formula	symmetry	case	functional	remark	result	observed
3R-tungsten diselenide	R3m	-	r²SCAN+rVV10	-	density 9.130 g/cm³; mean distance to the nearest neighbour 2.531 Å; lattice constant a 3.302 Å; lattice constant c 19.75 Å; mean distance from the Se site to its 3 nearest neighbours 2.531 Å	WSe2 (P63/mmc): density 9.32 g/cm³
orthorhombic HfSnO₄	Cmmm	at 2.5 gigapascals	TM	-	volume 12.3 Å³ per atom	-
rhombohedral Na₂SrPbI₆	R3	-	DFT (LDA)	doubtful	electron effective mass 1.18 electron masses	-
orthorhombic CuCrO₂ (cuprous chromite)	Cmcm	-	B3PW91	-	magnetic moment 0.00 μB per atom	-
monoclinic Ba₂CdAl₂O₆	C2/m	-	DFT-PBEsol	-	formation energy -2.38 eV per atom	-
ZrTiZn	I4mm	-	DFT (r2SCAN)	-	volume 18.2 Å³ per atom	-
tetragonal RbLiWO₄	I4̄	-	DFT (LDA)	-	electron effective mass 0.70 electron masses	-
tetragonal LuRuSn	P4/nmm	-	PET-OMat-S (machine-learned potential)	-	volume 22.3 Å³ per atom	-
tetragonal Ru₂GeAl	P4/mmm	-	DFT-PBEsol	-	volume 13.3 Å³ per atom	-
Ga3InNAs3	Pmm2	-	BLYP	doubtful: it includes the strain energy of another functional's geometry	formation energy -0.11 eV per atom	-
VCo2Al	Fm-3m	-	DFT (r2SCAN)	-	formation energy -0.46 eV per atom	-
orthorhombic Sn₃PbSSe₂Te	Pmm2	-	DFT-PBEsol	-	formation energy -0.41 eV per atom	-
rhombohedral Ag₂PtF₆	R3̄	-	DFT-PBEsol	-	bulk modulus 22 GPa	-
orthorhombic CdHgZn₃Te₅	Imm2	-	Stillinger-Weber (force field)	-	volume 30.5 Å³ per atom	-
BeZn4SSe4	R3m	-	hybrid DFT (HSE06)	-	bulk modulus 67 GPa	-
chalcopyrite GaAlN₂	-	ε_biax = +0.8% in the (100) plane	DFT-PBEsol	-	energy relative to the unstrained cell 1.003 meV/atom; mean in-plane stress, positive in tension 2.055 GPa	-
tetragonal YAu₂Si₂	I4/mmm	same cell size and shape as YCu₂Si₂	hybrid DFT (HSE06)	-	theoretical band gap 0.00 eV	-
tetragonal AgLa₂	P4/mmm	-	DFT (LDA)	-	density of states within about 0.2 eV of the Fermi level 1.386 states/eV per atom	-
trigonal Sc₂AlN₃	P3̄m1	-	SCAN	-	volume 10.3 Å³ per atom	-
AlIn2P3	P6322	-	SCAN	-	density of states within about 0.4 eV of the Fermi level 0.307 states/eV per atom	-
cubic Y₃InS	Pm3̄m	-	DFT-PBEsol	-	volume 26.5 Å³ per atom	-
monoclinic NaLiCdI₄	P2/m	-	DFT (r2SCAN)	-	highest zone-centre vibration of the computed cell 218.1 cm⁻¹; energy of mixing from Na2CdI4 and Li2CdI4 in the Cmmm structure -0.755 meV/atom	-
orthorhombic ZrTiGe₂O₈	Immm	-	r²SCAN+D3(BJ)-ATM	-	volume 10.5 Å³ per atom	-
tetragonal Pt₅GaP	P4/mmm	uniaxial ε_[110] = -4.5%, ε⊥ = 0	r²SCAN+SOC	-	density of states within about 0.2 eV of the Fermi level 0.176 states/eV per atom; energy relative to the unstrained cell 45.62 meV/atom; uniaxial stress, positive in tension -23.55 GPa	-